DFT results

Within AFQMC on cohesion (against r2SCAN), kesterite ZnCu2GeS4 in I-4 is found to have a correction by AFQMC to the cohesive energy of 0.01 eV per atom.